Calculated properties

polar orthorhombic (Pca21) HfO2 with Tb on 6.25% of the cation sites and compensating vacancies on 1.56% of the O sites, stress-free, one quasi-random Hf30Tb2O63 cell by r2SCAN+rVV10 → Z*(Tb), mean 4.00 e, Z*(Hf), mean 5.17 e, Z*(O), mean -2.59 e